Computed values

Co4 Ru5 V1 (P4/mmm, #123)
functional: PBEsol
total magnetic moment per atom: 0.67 μB/atom

ZrTaSiGe (Pmm2), at 8 GPa
functional: MS2
DOS near EF (about ±0.2 eV): 0.411 states/eV per atom

AlBP2 (Pmma)
functional: LDA
formation energy: 0.16 eV/atom

Zn2CdHgSe4 (P-42m)
functional: Stillinger-Weber (force field)
volume: 25.2 Å³ per atom

Ga1 Ni1 Zn2 (P4/mmm, #123)
functional: PBE
density: 7.447 g cm⁻³
average nearest-neighbor distance ⟨dNN⟩: 2.585 Å
lattice constant a: 2.741 Å
c: 7.692 Å
avg. NN distance at the Ga site (12 neighbors): 2.875 Å

Co1 Ni1 Si3 V1 (R3m, #160), +3.6% [0001] uniaxial strain, lateral dimensions fixed
functional: r²SCAN
average nearest-neighbor distance ⟨dNN⟩: 2.336 Å
minimum first-shell coordination distance d_min of V: 2.319 Å
largest V–ligand distance in the first coordination shell: 2.716 Å

IGZO (InGaZnO4) (R3m, #160), under biaxial strain of +2% in the (0001) plane, other dimensions fixed
functional: PBEsol
effective mass of electrons: 0.17 m_e
experiment: unstrained InGaZnO4 (amorphous): electron mass 0.34 m_e

sodium chromite (NaCrO2) (C2/m, #12)
functional: SevenNet-0 (machine-learned potential)
volume: 10.8 Å³ per atom

titanium disulfide (TiS2) (P-3m1, #164), (0001) plane strained biaxially by +2%
functional: LDA
softest optical mode frequency at q = 0 (negative if unstable): 172.6 cm^-1

Se5 Te1 Zn6 (R3, #146)
functional: LDA
volume: 22.6 Å³ per atom

Ca1 Lu2 S4 (Fd-3m, #227)
functional: HSE06@PBE
calculated Eg (direct): 3.713 eV

In4GaAl2As7 (R3m)
functional: PBE
density: 4.868 g cm⁻³
average nearest-neighbor distance ⟨dNN⟩: 2.559 Å
lattice constant a: 4.238 Å
c: 72.84 Å
avg. NN distance at the As site (4 neighbors): 2.599 Å

As4 In5 P1 (I-4, #82), under uniaxial strain of -2% in the [100] direction
functional: GFN1-xTB (tight binding)
total energy per atom referenced to zero strain: 1.078 meV per atom
applied uniaxial stress (σ > 0 for tension): -0.626 GPa

sulfur (S) (P3121, #152)
functional: HSE06
calculated Eg (direct): 3.132 eV

Fe3AlGe (Pm-3m)
functional: LDA
calculated bandgap: 0.00 eV

Ga1 In1 Se2 (R3m, #160)
functional: GW (G0W0 from PBE)
calculated Eg (direct): 1.109 eV